Calculated properties

| crystal | system | functional | remark | energy of the product minus that of the free molecule plus the empty glass [eV] |
|---|---|---|---|---|
| porous carbon-doped oxide (SiCOH) with a methyl-to-silicon ratio of 2:3 (Si27C18O45H54 supercell) | reaction Si-O + HBr → Si-Br + H-O of one molecule with one Si-O bond, on average for 3 bonds taken as representative | PBE0-D3(BJ) on r2SCAN+rVV10 geometries | the same calculation in r2SCAN+rVV10 missed its lab check on reaction energies; the glass is a bond-switching model | 0.27 |